the aqueous cleavage of the Si-O bond of Si(OH)3-OH by HF2⁻, 4 further explicit waters, etchant at 1 mol/L, an alternative to the lowest path found, associative path by LC-ωPBE-D3(BJ)/SMD//B3LYP-D4 (remark: this method missed its lab check) → Gibbs energy barrier at 25 °C (largest rise from the reactants or any minimum reached first) 61.7 kJ/mol